First-principles data

Calculations on a single Mo adatom on the Cu(110) surface with transition-state theory on RPBE with r²SCAN+rVV10's prefactor (remark: the same calculation in r2SCAN+rVV10 missed its lab check on barriers; the adatom is metastable, as it's lower once it enters or rearranges the surface; functionals disagree on its spin; the prefactor is assumed, and may be tenfold off; only a scale, as the barrier is under 3 kT) yield a rate constant k_ex(400 °C) per path for exchange with a surface atom of 9.7e+10 s⁻¹.

Calculations on an isolated Mo adatom on W(110) whose top layer contains Mg at a fraction of 1/4 with transition-state theory on PBEsol with r²SCAN+rVV10's prefactor (remark: not checked against measurements; the added element's arrangement is assumed; the prefactor is assumed, and may be tenfold off) yield a rate constant k_ex(25 °C) per path for exchange with a surface atom of 1.9e-25 s⁻¹, a rate constant k_ex(100 °C) per path for exchange with a surface atom of 7.9e-18 s⁻¹, a rate constant k_ex(250 °C) per path for exchange with a surface atom of 3.9e-09 s⁻¹ and a rate constant k_ex(400 °C) per path for exchange with a surface atom of 0.00025 s⁻¹.

With transition-state theory on r²SCAN+rVV10, we obtain for an isolated Mo adatom on Ta(110) whose top layer contains Sn at a fraction of 1/4 (remark: not checked against measurements; the added element's arrangement is assumed; the prefactor is assumed, and may be tenfold off) a rate constant k_ex(25 °C) per path for exchange with a surface atom of 3.3e-05 s⁻¹, a rate constant k_ex(100 °C) per path for exchange with a surface atom of 0.10 s⁻¹, a rate constant k_ex(250 °C) per path for exchange with a surface atom of 1000 s⁻¹ and a rate constant k_ex(400 °C) per path for exchange with a surface atom of 170000 s⁻¹.

With transition-state theory on r²SCAN+rVV10 with PBEsol's prefactor, we obtain for a single Ru adatom on the Rh(110) surface (remark: this method missed its lab check on barriers; functionals disagree on its spin; the slab's magnetism may be an artefact; the prefactor is assumed, and may be tenfold off) a rate constant k_ex(25 °C) per path for exchange with a surface atom of 0.16 s⁻¹, a rate constant k_ex(100 °C) per path for exchange with a surface atom of 64 s⁻¹, a rate constant k_ex(250 °C) per path for exchange with a surface atom of 58000 s⁻¹ and a rate constant k_ex(400 °C) per path for exchange with a surface atom of 2.5e+06 s⁻¹.